{"compound": "Co1 Cu1 Pd8", "space_group": "Cmmm, No. 65", "method": "DFT (r2SCAN)", "density of states within about 0.2 eV of the Fermi energy [states/eV per atom]": 1.076, "spin polarization near the Fermi level [%]": -58.13, "max. atomic spin moment m_s [μ_B]": 2.384}
{"compound": "Cu1 H1 Li1", "space_group": "P4/mmm, No. 123", "system": "on the lattice of LiPdH", "method": "hybrid DFT (HSE06)", "density of states within about 0.2 eV of the Fermi energy [states/eV per atom]": 0.200, "avg. Fermi velocity v_F [10⁵ m/s]": 9.625}
{"compound": "InBSb2", "space_group": "P-4m2", "system": "-0.8% uniaxial strain along [001]", "method": "DFT (PBEsol)", "density of states within about 0.2 eV of the Fermi energy [states/eV per atom]": 0.127, "strain energy per atom [meV atom⁻¹]": 0.373, "uniaxial tensile stress (negative in compression) [GPa]": -0.595}
{"compound": "Hf1 Ta2 W5", "space_group": "P-4m2, No. 115", "method": "hybrid DFT (HSE06)", "density of states within about 0.2 eV of the Fermi energy [states/eV per atom]": 0.607}
{"compound": "Ta2Cu2In", "space_group": "I4/mmm", "method": "hybrid DFT (HSE06)", "density of states within about 0.2 eV of the Fermi energy [states/eV per atom]": 0.655}
{"compound": "Al2 Ni5 Zn1", "space_group": "Cmmm, No. 65", "method": "rSCAN", "density of states within about 0.2 eV of the Fermi energy [states/eV per atom]": 0.299}
{"compound": "Mg1 Si1 V1", "space_group": "P4/nmm, No. 129", "system": "at 4 GPa", "method": "hybrid DFT (HSE06)", "density of states within about 0.2 eV of the Fermi energy [states/eV per atom]": 0.416}
{"compound": "Ag2 Te1 Y2", "space_group": "P-6m2, No. 187", "method": "HSEsol", "density of states within about 0.2 eV of the Fermi energy [states/eV per atom]": 0.802}
{"compound": "Mo1 Si1 V2", "space_group": "Ama2, No. 40", "method": "SG4", "remark": "doubtful: the average over energy may be far from the value at the Fermi level itself, and can even change the other way", "density of states within about 0.2 eV of the Fermi energy [states/eV per atom]": 0.754}
{"compound": "HfZrNbTe6", "space_group": "P3m1", "system": "-1.6% biaxial strain in the (0001) plane", "method": "vdW-DF3-opt2", "density of states within about 0.2 eV of the Fermi energy [states/eV per atom]": 0.483}
{"compound": "MgZr3N", "space_group": "Pmmm", "system": "-1.2% biaxial strain in the (100) plane", "method": "DFT (PBEsol)", "density of states within about 0.2 eV of the Fermi energy [states/eV per atom]": 0.547, "strain energy per atom [meV atom⁻¹]": 4.068, "mean in-plane normal stress in the tension-positive convention [GPa]": -3.060}
{"compound": "ordered GaAs0.4Sb0.6", "space_group": "R-3m, No. 166", "system": "on the lattice of In5As2Sb3", "method": "DFT (PBEsol)", "density of states within about 0.2 eV of the Fermi energy [states/eV per atom]": 0.592}
{"compound": "NiAs-type AlP", "space_group": "P6_3/mmc, No. 194", "system": "at 2 GPa", "method": "r²SCAN+rVV10", "density of states within about 0.2 eV of the Fermi energy [states/eV per atom]": 0.118}
{"compound": "Ag2 Al3 Co1", "space_group": "P4/mmm, No. 123", "system": "on the lattice of Ir2CoAl3", "method": "HISS", "density of states within about 0.2 eV of the Fermi energy [states/eV per atom]": 0.238}
{"compound": "HfZr3Zn2", "space_group": "P4mm", "system": "on the lattice of HfZr3Cu2", "method": "DFT (PBEsol)", "density of states within about 0.2 eV of the Fermi energy [states/eV per atom]": 1.005}
{"compound": "Al1 Sr1", "space_group": "P6_3/mmc, No. 194", "method": "DFT-LDA", "remark": "doubtful", "density of states within about 0.2 eV of the Fermi energy [states/eV per atom]": 0.567}